Q: What does revPBE give for α-PbO2-type germanium dioxide (Pbcn, #60) (remark: doubtful: it includes the strain energy of another functional's geometry)?
A: The formation energy from the elements is -1.38 eV per atom.
As measured, GeO2 (phase not stated) has a formation enthalpy of -538 kJ/mol (298 K).